DFT results

MgS₂O₆ in R3 by HSE06+D3(BJ) -> average volume per atom 14 Å3/atom
MgCaO₂ in R3̄m by r2SCAN+D3(BJ) -> wavenumber of the lowest-lying optical phonon at the Brillouin zone centre (negative if imaginary) 218.4 cm⁻¹, average high-frequency dielectric constant 3.383, directionally averaged long-wavelength refractive index 1.839, Δn (n_e − n_o) -0.001